| Crystal | Space group | System | Theory | Result |
|---|---|---|---|---|
| MgGa6Al | P4/mmm | point defect Sn_Ga (next to 8 Ga and 4 Mg), 16.7% Sn-doped | LDA | density of states within about 0.4 eV of the Fermi level 0.379 states/eV per atom |
| Sr2Pd4GeAs3 | P-4m2 | - | BEEF-vdW | density of states within about 0.4 eV of the Fermi level 0.520 states/eV per atom |
| purple plague (AuAl2) | Fm-3m | point defect Ge_Au, sublattice concentration 1/8 | r²SCAN | density of states within about 0.4 eV of the Fermi level 0.227 states/eV per atom |
| YbAs | Fm-3m | point defect Y_Yb, sublattice concentration 1/16 | PBEsol | density of states within about 0.4 eV of the Fermi level 4.950 states/eV per atom |
| BaZn3Ga | I4mm | neutral point defect Zn_i, cell size N_atoms = 25 | r2SCAN+SOC | density of states within about 0.4 eV of the Fermi level 0.401 states/eV per atom |
| YAl2 | I41/amd | - | PBEsol+SOC | density of states within about 0.4 eV of the Fermi level 0.535 states/eV per atom |
| Ti2Cr2AlC3 MAX phase | - | point defect Mn_Cr, 25% Mn-doped | AM05 | density of states within about 0.4 eV of the Fermi level 0.525 states/eV per atom; spin polarisation near the Fermi level 4.70 %; net spin moment of the cell 4.672 μB; largest spin moment on one atom 1.833 μB |
| AgPb4 | Ccce | - | PBEsol | density of states within about 0.4 eV of the Fermi level 0.458 states/eV per atom |